Calculated properties

compound & symmetry & functional & polycrystalline shear wave velocity [km s⁻¹] & θ$_{D}$ from the mean sound velocity [K] \\
\hline
SrMgPdSnGe & C2221 & PET-OMat-S (machine-learned potential) & 2.095 & 243.1 \\
Pt3Ni2In & P4/mmm & PBEsol & 1.777 & 247.0 \\